With DFT (PBE), we obtain for NaFeF4 (P-3) a crystal density of 3.21 g/cm^3, a formation energy ΔE$_{cp}$ relative to the most competing phases of 35 meV per atom and a crystal binding energy relative to isolated atoms of 4.15 eV/atom. Measurements on NaFeF4 (NaNbO2F2 type, P21/c) find a density of 3.28 g/cm³ (single crystal, measured density).